## cubic AlMnPtTi [F-43m, cubic], Sc substituting for Ti (ScTi), site fraction 1/8
SevenNet-0 (machine-learned potential) results
substitution energy: 0.14 eV

## L12 TiPt3 [Pm-3m], Co substituting for Pt, 1 in 24
HSE03 results
density of states within about 0.4 eV of the Fermi level: 0.340 states/eV per atom

## monoclinic Fe2Mn5 [C2/c, monoclinic]
hybrid DFT (HSE06) results
density of states within about 0.4 eV of the Fermi level: 0.772 states/eV per atom

## cubic CaSiSr [F-43m, cubic], neutral Si monovacancy (VSi), 24 atoms per supercell, pure elements as reference
SOGGA results
formation energy: 1.45 eV

## galena (PbS)
PET-OMat-S (machine-learned potential) results
shear modulus (Hill average): 26.33 GPa
Young's modulus (Hill average): 67.00 GPa
elastic constant C11: 82.45 GPa
elastic constant C12: 25.91 GPa
elastic constant C13: 38.59 GPa
elastic constant C33: 69.87 GPa
experiment: shear modulus 31.9 GPa (galena, 298 K, isotropic average), Young's modulus 84 GPa (cubic, 293 K, polycrystal average from single-crystal data), C11 126.1 GPa (rock salt, 300 K), C12 28.9 GPa (galena, 298 K)

## ScPt4Al3 [R-3m], neutral Pt-on-Sc antisite, 32-atom cell
r2SCAN+SOC results
density of states within about 0.4 eV of the Fermi level: 0.298 states/eV per atom

## trigonal InSbSn [P3m1, trigonal], Mg substituting for In (MgIn), site fraction 1/9
hybrid DFT (HSE06) results
density of states within about 0.4 eV of the Fermi level: 0.379 states/eV per atom

## rhombohedral Cd3O7Zn4 [R3m, rhombohedral], neutral antisite Zn on the Cd sublattice (ZnCd) (site 1 of 3), 42 atoms per supercell, pure elements as reference
GAM results
remark: doubtful: it includes the strain energy of another functional's geometry
formation energy: -1.45 eV

## FeAl5 [I4/mcm]
hybrid DFT (HSE06) results
density of states within about 0.4 eV of the Fermi level: 0.425 states/eV per atom

## Mg2RhAu [P4/mmm], Cu substituting for Au, 1 in 8
SG4 results
density of states within about 0.4 eV of the Fermi level: 0.296 states/eV per atom

## orthorhombic HfIr2Y [Immm, orthorhombic]
MACE-MPA-0 (machine-learned potential) results
remark: doubtful
longitudinal speed of sound in a polycrystal: 3.825 km/s
transverse speed of sound in a polycrystal: 1.484 km/s
elastic Debye temperature: 187.6 K

## orthorhombic ordered Sc7Hf0.5Ti0.5 [Amm2, orthorhombic]
DFT (r2SCAN) results
density of states within about 0.4 eV of the Fermi level: 1.552 states/eV per atom

## Fe2P2O7 [C2/m], neutral O vacancy (site 1 of 3), 33-atom cell, from the pure elements
DFT (PBEsol) results
formation energy: 3.99 eV

## tetragonal AgLa2Ni2(101) surface [P4/mbm, tetragonal], 8.5 Å thin film
hybrid DFT (HSE06) results
remark: doubtful
density of states within about 0.2 eV of the Fermi level: 0.685 states/eV per atom

## YbAu2 [I4/mmm], (110) surface, 5.2 Å film
hybrid DFT (HSE06) results
work function: 3.27 eV

## tetragonal SiTaZr(001) surface [I4/mmm, tetragonal], 7.3 Å thin film
r2SCAN+SOC results
remark: doubtful: the k-mesh, or the interpolation on it, may be too coarse
work function: 3.05 eV

## Ba2Ag2SeTeF2 [P4mm], Sb substituting for Te, 1 in 4
DFT (r2SCAN) results
lattice constant a: 4.438 Å
lattice constant c: 9.677 Å
mean distance from the doped site to its 4 nearest neighbours: 2.775 Å
change in volume per atom: 0.153 %

## orthorhombic FeMn2Sn [Cmcm, orthorhombic]
DFT (PBEsol) results
mean distance from Fe to its 12 nearest neighbours: 2.634 Å

## orthorhombic B4NbTi2(100) surface [Immm, orthorhombic], 7.6 Å thin film
DFT (LDA) results
remark: doubtful: it includes the strain energy of another functional's geometry
surface energy: 3.99 J/m²

## TaIr [Pmma], Pt substituting for Ta (site 2 of 2), 1 in 12
DFT (PBEsol) results
substitution energy: -0.13 eV

## orthorhombic CrFr2Se2 [Ibam, orthorhombic]
DFT (r2SCAN) results
density of states within about 0.4 eV of the Fermi level: 0.411 states/eV per atom
spin polarisation near the Fermi level: 100 %
largest spin moment on one atom: 3.676 μB

## tetragonal NbW7 [P4/mmm, tetragonal], Ti substituting for W (TiW) (site 4 of 4), site fraction 1/28
SevenNet-l3i5 (machine-learned potential) results
substitution energy: -0.41 eV

## tetragonal Cr2InSe4 [I4_1/amd, tetragonal], Cd substituting for In (CdIn), site fraction 1/4
DFT (PBEsol) results
density of states within about 0.4 eV of the Fermi level: 0.325 states/eV per atom
spin polarisation near the Fermi level: 32.56 %
net spin moment of the cell: 25.39 μB
largest spin moment on one atom: 3.049 μB

## trigonal As4Ca3Cu2Mn2 [P-3m1, trigonal]
DFT (r2SCAN) results
lattice constant a: 4.181 Å
lattice constant c: 14.94 Å

## Pb5S3SeTe [Imm2]
GAM results
hole mass (harmonic mean over directions): 0.141 m_e

## hexagonal Au3Cu [P6_3/mmc, hexagonal]
BEEF-vdW results
remark: doubtful: it includes the strain energy of another functional's geometry
formation energy: 0.02 eV per atom
experiment: Au3Cu (phase not stated): formation enthalpy -16.1 kJ/mol (298 K)

## orthorhombic AlGa3P3Sb [Amm2, orthorhombic], neutral antisite Al on the P sublattice (AlP) (next to 4 Ga), 32-atom host supercell
hybrid DFT (HSE06) results
computed gap between filled and empty levels: 0.000 eV

## orthorhombic P2SSbSc4 [Cmmm, orthorhombic]
DFT (r2SCAN) results
formation energy: -1.64 eV per atom

## cubic InPd3 [Pm-3m, cubic], Sb substituting for Pd (SbPd), site fraction 1/24
r2SCAN+SOC results
remark: doubtful: it includes the strain energy of another functional's geometry
substitution energy: -0.83 eV

## monoclinic Au2Sc2Zn3(100) surface [C2/m, monoclinic], 4.4 Å thin film
DFT (PBEsol) results
surface energy: 1.43 J/m²

## Y3PtAl3Ge2 [P-62m], (10-10) surface, 6.0 Å film
hybrid DFT (HSE06) results
remark: doubtful: it includes the strain energy of another functional's geometry
surface energy: 1.19 J/m²

## tetragonal Al12NbZr3 [P4mm, tetragonal]
DFT (r2SCAN) results
lattice constant a: 3.972 Å
lattice constant c: 17.08 Å